First-principles data

formula  space group  theory  remark  ΔE_mix vs. Pm TaNbN2 and Pm TaNbC2 [meV/atom]
Ta3Nb3C4N2  Pm  DFT (r2SCAN)  doubtful: the cell and its end members may not have kept one structure  -18.04